Calculated properties

Q: What does HSE06 give for B₃LaNiO₇ in Cmme, #67?
A: The theoretical direct gap Eg^dir is 5.17 eV.

Q: What does r2SCAN give for Ag₂FeZr₆ in P6̄2m, #189?
A: The ωp is 2.30 eV, the r.m.s. Fermi speed is 2.14 ×10⁵ m/s, the λ × ρ0 is 22.4 ×10⁻¹⁶ Ω m², the ωp,min is 1.76 eV, the ωp,max is 3.11 eV and the ρλ product along the best axis is 13.2 ×10⁻¹⁶ Ω m².

Task: estimate the r2SCAN result for AsFSrTi in P4/nmm, #129.
Answer: elastic stiffness C11 117 GPa, elastic stiffness C12 48.7 GPa, elastic stiffness C13 43.3 GPa, elastic stiffness C33 100 GPa, elastic stiffness C44 41.4 GPa and elastic stiffness C66 43.1 GPa

Q: What does r2SCAN give for ordered Ta₁.₅Nb₀.₅Fe in P4/mmm, #123?
A: The DOS(EF) (with SOC) is 0.69 per eV per atom and the cohesive energy including spin-orbit coupling is 6.35 eV atom⁻¹.

Task: estimate the r2SCAN result for Au₄BaSr₈ in C2/m, #12.
Answer: on-site magnetic moment m_Ba 0.22 Bohr magnetons

Task: estimate the r²SCAN + spin-orbit coupling result for YAuO2 in R-3m.
Answer: magnitude of the valence-band spin splitting 0.00 meV, α (VB spin splitting) 0.00 eV Å, conduction-electron spin splitting 0.00 meV and spin-splitting parameter α of the conduction band 0.00 eV Å

Task: estimate the HSE06 result for CoGaO₆Te in C2/c, #15.
Answer: theoretical VBM–CBM gap 2.3 eV

Q: What does r²SCAN + spin-orbit coupling give for C20H40N4P2 in P-1?
A: The magnitude of the valence-band spin splitting is 0.00 meV, the α (VB spin splitting) is 0.00 eV Å, the conduction-electron spin splitting is 0.00 meV and the spin-splitting parameter α of the conduction band is 0.00 eV Å.

Task: estimate the r2SCAN result for Nb₂V₃W₆ in C2/m, #12.
Answer: main component Vzz of the EFG tensor at Nb 2.47 ×10²¹ V/m², EFG asymmetry (Nb) 0.11, magnitude of the Nb quadrupole coupling constant 19.1 MHz and highest pure quadrupole resonance frequency of niobium 3.18 MHz

Task: estimate the r2SCAN result for Hf2AlN in R-3m.
Answer: imaginary part of the interband dielectric function at 0.5 eV 29, imaginary part of the interband dielectric function at 0.75 eV 25, imaginary part of the interband dielectric function at 1 eV 21, imaginary part of the interband dielectric function at 1.25 eV 24, imaginary part of the interband dielectric function at 1.5 eV 23 and imaginary part of the interband dielectric function at 2 eV 21

Task: estimate the r2SCAN result for CaYMg2Au4 in P4/mmm.
Answer: cell volume per atom 21 Å³/atom

Q: What does r2SCAN give for CuGa₃Sc₂ in Pmm2, #25?
A: The DOS at EF is 0.58 per eV per atom.

Q: What does r2SCAN give for Au₂MnRh in I4̄m2, #119?
A: The highest spin moment in any atom-centred sphere is 4.17 Bohr magnetons.

Task: estimate the r²SCAN+rVV10 shifted to the HSE06 gap result for Sc₃Se₈Tl₄U in R3̄m, #166.
Answer: theoretical E_onset − Eg 0.15 eV, direct-transition absorption onset at α = 10 × 10⁴ cm⁻¹ 1.42 eV, direct optical absorption coefficient α at λ = 589 nm 2.6 per μm and maximum theoretical PV efficiency for a 0.5-micrometer-thick absorber (direct absorption only) 22.1 %

Task: estimate the r2SCAN result for AlCrRu₂ in P4/mmm, #123.
Answer: imaginary part of the interband dielectric function at 3 eV 21 and imaginary part of the interband dielectric function at 5 eV 9.5

Q: What does r2SCAN give for NiPtTiZn in I4̄m2, #119?
A: The formation energy from the elements is -0.7 eV atom⁻¹.

Task: estimate the HSE06 result for Sr3Sc2O6 in I4/mmm.
Answer: theoretical direct gap Eg^dir 4.04 eV and theoretical energy gap including spin-orbit interaction 4.04 eV

Q: What does r²SCAN+rVV10 give for C₈H₈O₂ in P1̄, #2?
A: The convex hull distance ΔE_hull is 134 meV/atom, the energy of cohesion is 5.07 eV atom⁻¹ and the crystallographic density Dx is 1.42 g/cm³.

Task: estimate the r²SCAN+rVV10 result for Ba₂CuSe₅Zr in Cmc2₁, #36.
Answer: maximum ρλ over the transport axes 269 ×10⁻¹⁶ Ω m²

Task: estimate the r2SCAN result for Rh₂Sb₂TaY in Pmn2₁, #31.
Answer: NN Ta–Rh separation 2.48 Å, NN Rh–Sb separation 2.62 Å and NN Y–Rh separation 2.81 Å

Q: What does r2SCAN give for BaRh2Ga9 in P6/mmm?
A: The optical absorption per unit volume of a small spherical particle in water between 400 and 700 nm is 11 μm²/μm³ and the optical absorption per unit volume of a small spherical particle in water between 700 and 1350 nm is 2.3 μm²/μm³.

Task: estimate the r²SCAN+rVV10 result for C16H18N2O9 in P1.
Answer: bulk modulus K 17 GPa

Q: What does r2SCAN give for Ca₂LiN₄Re in P2₁/m, #11?
A: The conduction-band effective mass is 0.94 m_e.

Task: estimate the r2SCAN result for Mg6HfS8 in Fm-3m.
Answer: cohesive energy including spin-orbit coupling 4.34 eV atom⁻¹